When CdHgMg₂Se₄ in P3m1, trigonal is calculated with MACE-MPA-0 (machine-learned potential), the elastic tensor component C44 is 13.76 GPa, the Poisson's ratio ν_H in the Hill approximation is 0.339, the polycrystalline longitudinal sound velocity is 3.589 km/s, the polycrystalline shear wave velocity is 1.770 km/s and the Debye temperature derived from elastic moduli is 192.8 K.
When Au₄Ba₃In₂ in C2/m, monoclinic (ε = -2.4% along [010], all other strain components zero) is calculated with GGA-PBEsol, the computed VBM–CBM gap is 0.0 eV.
When cubic B₇BrMn₃O₁₃ (120° spin configuration) is calculated with PBEsol+U, the net magnetic moment μ is 0.0 μ_B/atom.
When CuAlSTe in I212121 is calculated with WC, the harmonic mean of the directional hole effective masses is 0.336 m_0.
We ran GLLB-SC on O₃SnZr in Amm2, orthorhombic (biaxial ε_∥ = +1%, (010) plane) and found that its electron effective mass is 0.42 m_0.
When Y2TaCo2 in Immm (+3% biaxial strain in the (001) plane) is calculated with SOGGA, the density of states N(E) averaged over approximately E_F ± 0.2 eV is 0.919 states/eV per atom, the energy relative to the unstrained structure is 20.61 meV per atom and the average in-plane stress (tensile positive) is 5.623 GPa.
When As₇GaIn₆ in R3, rhombohedral is calculated with GAM, the heat of formation is -0.1 eV per atom.
We ran GGA-PBEsol on LaPbZn in P6₃mc, hexagonal and found that its average volume per atom is 26 A^3/atom.
When Pb₄Se₅TeZn₂ in P3m1, trigonal (constrained to the Cd₄Zn₂Se₅Te lattice) is calculated with r²SCAN, the ⟨d_NN⟩ is 2.612 Å and the ⟨d_NN⟩ (Pb site, 4-fold coordination) is 2.762 Å.
When Al₇CoCu₆ in P2/m, monoclinic is calculated with r2SCAN+rVV10 (remark: doubtful: the k-mesh, or the interpolation on it, may be too coarse), the density of states N(E) averaged over approximately E_F ± 0.4 eV is 0.236 states/eV per atom.
We ran PET-OMat-S (machine-learned potential) on GeO₄W in P4/mmm, tetragonal and found that its lowest optical-branch frequency at the BZ center (negative for an imaginary mode) is -171.2 1/cm.
We ran WC on AgPdY₂ in Fm3̄m, cubic and found that its lowest optical-branch frequency at the BZ center (negative for an imaginary mode) is 54.63 1/cm.
When ZrNb in Pmm2 is calculated with BEEF-vdW, the density of states N(E) averaged over approximately E_F ± 0.2 eV is 1.739 states/eV per atom.
When MgPb5O6 in P4mm (at 3 GPa) is calculated with rev-vdW-DF2, the electron effective mass is 0.31 m_0.
When K2NiF4-type Ba₂O₄Zr (uniaxial strain ε = +2% along [001]) is calculated with HSEsol, the strong-absorption onset (α = 10 μm⁻¹) is 5.535 eV, the reflectance at 589 nm is 11.24 %, the real part of the complex refractive index at 589 nm is 2.009, the extinction coefficient at 589 nm is 0.000, the real part of the complex refractive index at 193 nm is 2.721 and the extinction coefficient at 193 nm is 0.768.
When CoFe₅Ga₂ in Pbam, orthorhombic is calculated with r²SCAN, the average volume per atom is 12 A^3/atom.
Measurements on unstrained Bi2Se3 (R-3m) find a hole mass of 0.12 m_e. We ran GGA-PBEsol on orthorhombic Bi₂Se₃ in Pnma, orthorhombic (biaxial ε_∥ = -1.5%, (001) plane) (remark: doubtful) and found that its harmonic mean of the directional hole effective masses is 0.314 m_0.
We ran LDA on AsS2 in P-3m1 and found that its average volume per atom is 19 A^3/atom.
We ran LAK on LuO₄Ta in Cmc2₁, orthorhombic (uniaxial strain ε = +3% along [001]) and found that its electron effective mass is 1.60 m_0.
When HfNiPt₂ in I4/mmm, tetragonal is calculated with GAM, the heat of formation is -0.7 eV per atom.
We ran PET-OMat-S (machine-learned potential) on HfO₅W in Pm, monoclinic and found that its G_H is 81.59 GPa, its Hill-averaged Young's modulus is 207.3 GPa, its Poisson's ratio ν_H in the Hill approximation is 0.270, its polycrystalline longitudinal sound velocity is 5.724 km/s, its polycrystalline shear wave velocity is 3.212 km/s and its Debye temperature derived from elastic moduli is 449.5 K.
We ran rev-vdW-DF2 on BiNSc₃ in Pm3̄m, cubic and found that its bulk modulus B_0 is 102 GPa.
When Cs4Ca2Cl4IBr3 in Amm2 (-0.5% uniaxial strain along [010]) is calculated with r²SCAN (remark: doubtful), the harmonic mean of the directional hole effective masses is 1.870 m_0.
When Al₆CoNiPt₂ in Pm, monoclinic is calculated with r²SCAN, the shortest Pt–neighbor distance in the first coordination shell is 2.452 Å and the distance from Pt to its farthest first-shell neighbor is 2.907 Å.